Computed values

Na4ZnCdS4 (I222) was studied in PBEsol, where its calculated band gap equals 2.00 eV. the AgCuSn (0 0 1) surface (I4/mmm) (19.2 Å thin film) was studied in SevenNet-0 (machine-learned potential), where its E_surf equals 0.32 J m⁻².